Simulation summary

Zn(C2H5)2F* dissociation to Zn(C2H5)2* + F* at the (111) surface of iridium was studied in harmonic transition-state theory on optB88-vdW//rev-vdW-DF2 (remark: the same calculation in rev-vdW-DF2 missed its lab check on barriers; only an estimate, as no saddle converged; a reactant or product has no intact minimum), where its log₁₀(k_−1/s⁻¹), reverse step, per site with θ = 1 for each reacting adsorbate, T = 300 °C equals 9.4.
The reaction Ru(chd)(CO)2* + H2 → Ru(chd)(CO)(H2)* + CO (with the co-reactant's H-H bond parted) on amorphous SiO2 with 4.1 OH per nm², carrying the product of Ru(chd)(CO)3 → Ru(chd)(CO)2* + CO (1.45 nm² cell) was studied in ωB97M-V//r2SCAN+rVV10 (remark: not checked against measurements; a higher saddle may lie on the way; one patch of a glass that a learned potential made; the precursor's own reaction is doubtful; the slab has a lower form), where its transition-state energy relative to the adsorbed state equals 1.17 eV, its transition-state energy relative to the separated reactants equals 1.14 eV and its largest local barrier along the path, from an on-path minimum equals 1.49 eV.
Within transition-state theory on optB88-vdW//r2SCAN+rVV10, the reaction C4H10O3P* + H* → BuPO3H2 at a full inhibitor layer of butylphosphonic acid (bound by BuPO3H2 + OH* → PC4H10O3* + H2O; 5.4 per nm²) on OH-terminated amorphous Al2O3 (7.2 OH nm⁻²) (1.11 nm² of surface per supercell) (remark: r2SCAN+rVV10 missed its lab check on layers' densities and losses; a higher saddle may lie on the way; one patch of a glass that a learned potential made; other bonds change too; the loss may only thin the layer; the slab has a lower form) is found to have a log10 of the net rate per site in s⁻¹ at 150 °C, ignoring competing reactions of 0.5, a log10 of the net rate per site in s⁻¹ at 250 °C, ignoring competing reactions of 2.9, a log10 of the net rate per site in s⁻¹ at 350 °C, ignoring competing reactions of 4.5 and a log10 of the net rate per site in s⁻¹ at 450 °C, ignoring competing reactions of 5.7.
Within B2GP-PLYP-D3(BJ)//ωB97X-D3(BJ), the gas-phase dissociative ionization e⁻ + BuPO3H2 → nBu⁺ (rearranged) + PO(OH)2 + 2 e⁻ (parent molecule: butylphosphonic acid) (remark: not checked against measurements) is found to have a 0 K thermochemical threshold energy of 10.89 eV.
An O atom (bonded to 3 Ga; 3.94 Å from the defect) at interstitial H (charge +1; as a hydroxyl; nearest metals Ga at 2.4 Å, Ga at 2.6 Å, Zn at 2.7 Å, Zn at 2.9 Å and In at 3.2 Å) in a-InGaZnO4 (low density, 4.75 g/cc) was studied in HSE06 on r2SCAN geometries (remark: such values missed their lab check; a learned potential made the glass), where its C_Q (e²qQ/h) of ¹⁷O equals 5.62 MHz.
The band of the Ge-O stretch of O bonded to Ge and Hf (mixed with the Hf-O stretch of O bonded to Ge and Hf; one mode per cell) at the reacting site after the step O-H* + HfCl4 → O-HfCl3* + HCl on OH/H-terminated Ge(100)-(2×1) (one of each per dimer, all OH on the same side of the dimer row) (computational cell 1.3 nm² in area) was studied in PBEsol (remark: not checked against measurements; the product may have lower forms), where its infrared band strength per cell for out-of-plane polarisation equals 1.7 km/mol.
(1-ethyl-1,4-cyclohexadiene)(ethylbenzene)ruthenium adsorbed on a full inhibitor layer of butylphosphonic acid (bound by BuPO3H2 → PC4H10O3* + ½ H2; 5.7 per nm²), less one molecule per cell, on Ru(0001) (clean surface) (at a gas pressure of 10 Pa, in a 1.57 nm² simulation cell) was studied in transition-state theory on r2SCAN+rVV10 (remark: not checked against measurements; the reference layer relaxed to a lower form; with estimated vibrations), where its log10 of the equilibrium fractional coverage of the molecular (non-dissociated) precursor state at 250 °C, ignoring its reactions equals -8.5.
A surface Mo atom (bonded to 2 O and 10 Mo, and to Cl of the adsorbate; 1.0 Å below the adsorbate-free surface's top heavy atom) beside reacted AlCl3 (split into AlCl2 (on O) and Cl (on Mo)) on Mo(110), with half a layer of O in threefold hollows (2×1) (coverage 0.89 per nm²) was studied in r2SCAN+rVV10 (remark: other products may be lower), where its distance from Mo to its nearest bonded O neighbour equals 2.04 Å, its distance from Mo to its farthest bonded O neighbor equals 2.20 Å, its minimum bond distance r_min(Mo–Mo) equals 2.69 Å, its Mo-Mo bond length (max) equals 3.19 Å and its Mo–Cl(ads) bond length equals 2.54 Å.
Arsenic on the nitrogen site (As_N) in β-Si3N4 (N site, CN = 3 (Si), d_avg = 1.74 Å, M = 1 μB (q = +1), 0 μB (q = 0), metastable at q = +1) was studied in r2SCAN + one-dimensional multiphonon theory with HSE06 coupling (remark: one charge is never the lowest (negative U); from an extrapolated curve; such values missed their lab check badly, and real capture can be far faster), where its hole trapping cross-section at 300 K, direct multiphonon mechanism, trap charge 0 before capture equals 1.5e-17 cm².
The adsorbed product of the step O-H* + O-AlCl2* → (O)2AlCl* + HCl (earlier: AlCl3 monomer binds at O-H and loses Cl as HCl) on OH/H-terminated Si(100)-(2×1) (one of each per dimer, all OH on the same side of the dimer row) (coverage = 0.85/nm2) was studied in r2SCAN on r2SCAN+rVV10 geometries (remark: the product may have lower forms), where its adsorbate-induced VL shift vs. the surface before adsorption equals 0.34 eV.
wurtzite-structure AlN containing 8.33 at.% calcium and 8.33 at.% silicon relative to total cations (ε = +1% (biaxial), (0001) film, Al40Ca4Si4N48 SQS supercell, collective wurtzite-to-wurtzite inversion via the layered-hexagonal geometry) was studied in r2SCAN (remark: the same calculation in r2SCAN+rVV10 missed its lab check; real films switch at far lower fields), where its intrinsic switching field from the maximum slope of the energy path, forward equals 37.3 MV/cm and its backward-switching intrinsic Ec, from the steepest gradient of the energy–polarization path equals 38.1 MV/cm.
α-PbO2-type TiO2 with 2 Ca for Ti and 2 O vacancies in 8 formula units (energetically preferred among sampled configurations, mechanically free) was studied in PBEsol (remark: the same calculation in r2SCAN+rVV10 missed its lab check; the rutile cell is probably only metastable; the rutile cell is partly reconstructed; the α-PbO2-type cell is probably only metastable; the α-PbO2-type cell is partly reconstructed; these methods wrongly put other TiO2 phases below rutile; the α-PbO2-type cell's phonons weren't tested), where its total energy referenced to the rutile polymorph equals -80.7 meV per formula unit.